DFT results

crystal & symmetry & case & theory & remark & result \\
\hline
zinc-blende ZnSe & F-43m & P on Zn's site, charge +1, no free-carrier scattering, 1e20 defects/cm³ & r2SCAN + T-matrix and Boltzmann transport & this method missed its lab check on dopants that give free carriers; the defect's scattering is probably a little low & average defect scattering rate of 0.5 THz phonons from the force-constant difference alone 2.4 ns⁻¹; average defect scattering rate of 1 THz phonons from the force-constant difference alone 240 ns⁻¹; average defect scattering rate of 1.5 THz phonons from the force-constant difference alone 110 ns⁻¹; average defect scattering rate of 2 THz phonons from the force-constant difference alone 52 ns⁻¹; average defect scattering rate of 3 THz phonons from the force-constant difference alone 33 ns⁻¹ \\
ZnO & - & cobalt substitutional on zinc, defect charge +1, spin moment 4 μB, concentration 1·10²⁰ cm⁻³, neglecting scattering by free electrons and holes & r2SCAN + T-matrix and Boltzmann transport & this method missed its lab check on dopants that give free carriers; the defect's scattering is probably a little low; leaves out scattering by the defect's spin or reorientation; the change in the bonds probably reaches beyond the atoms calculated & average defect scattering rate of 1.5 THz phonons from the force-constant difference alone 0.42 ns⁻¹; average defect scattering rate of 2 THz phonons from the force-constant difference alone 1.3 ns⁻¹; average defect scattering rate of 3 THz phonons from the force-constant difference alone 20 ns⁻¹; average defect scattering rate of 4 THz phonons from the force-constant difference alone 21 ns⁻¹ \\
rutile SnO2 & P4_2/mnm, #136 & sulfur substitutional on oxygen, N_defect = 1E+20 cm-3, zero defect charge & r2SCAN + T-matrix and Boltzmann transport & this method missed its lab check & average defect scattering rate of 1.5 THz phonons from the force-constant difference alone 0.76 ns⁻¹; average defect scattering rate of 2 THz phonons from the force-constant difference alone 3.2 ns⁻¹; average defect scattering rate of 3 THz phonons from the force-constant difference alone 59 ns⁻¹; average defect scattering rate of 4 THz phonons from the force-constant difference alone 56 ns⁻¹; average defect scattering rate of 6 THz phonons from the force-constant difference alone 64 ns⁻¹; average defect scattering rate of 8 THz phonons from the force-constant difference alone 81 ns⁻¹ \\
cubic BAs & F-43m, #216 & hafnium substitutional on boron, 1×10²⁰ cm⁻³ defects in the -1 charge state, Hf displaced on relaxation into an interstitial–vacancy-like pair, without phonon–carrier scattering & HSE06 (partly with r2SCAN force constants) + T-matrix and Boltzmann transport & the same calculation in r2SCAN missed its lab check on dopants that give free carriers; rough, as its electronic state depends on the k-points; rough, as a distortion around the defect is nearly unstable & average defect scattering rate of 1.5 THz phonons from the force-constant difference alone 33 ns⁻¹; average defect scattering rate of 2 THz phonons from the force-constant difference alone 330 ns⁻¹; average defect scattering rate of 3 THz phonons from the force-constant difference alone 190 ns⁻¹; average defect scattering rate of 4 THz phonons from the force-constant difference alone 200 ns⁻¹; average defect scattering rate of 6 THz phonons from the force-constant difference alone 170 ns⁻¹; average defect scattering rate of 8 THz phonons from the force-constant difference alone 160 ns⁻¹ \\
α-Al2O3 & R-3c & Bi on Al's site, charge +2, no free-carrier scattering, 1e20 defects/cm³ & r2SCAN + T-matrix and Boltzmann transport & this method missed its lab check on dopants that give free carriers; the defect's scattering is probably a little low & average defect scattering rate of 2 THz phonons from the force-constant difference alone 0.42 ns⁻¹; average defect scattering rate of 3 THz phonons from the force-constant difference alone 2.3 ns⁻¹; average defect scattering rate of 4 THz phonons from the force-constant difference alone 8.1 ns⁻¹; average defect scattering rate of 6 THz phonons from the force-constant difference alone 63 ns⁻¹; average defect scattering rate of 8 THz phonons from the force-constant difference alone 130 ns⁻¹; average defect scattering rate of 12 THz phonons from the force-constant difference alone 170 ns⁻¹ \\
GaN & - & cobalt substitutional on gallium, defects of charge +2 at 1 × 10²⁰ cm⁻³, no scattering by free electrons or holes & r2SCAN + T-matrix and Boltzmann transport & this method missed its lab check on dopants that give free carriers; the defect's scattering is probably a little low; the change in the bonds probably reaches beyond the atoms calculated & average defect scattering rate of 1 THz phonons from the force-constant difference alone 0.0073 ns⁻¹; average defect scattering rate of 1.5 THz phonons from the force-constant difference alone 0.048 ns⁻¹; average defect scattering rate of 2 THz phonons from the force-constant difference alone 0.20 ns⁻¹; average defect scattering rate of 3 THz phonons from the force-constant difference alone 1.8 ns⁻¹; average defect scattering rate of 4 THz phonons from the force-constant difference alone 11 ns⁻¹; average defect scattering rate of 6 THz phonons from the force-constant difference alone 48 ns⁻¹ \\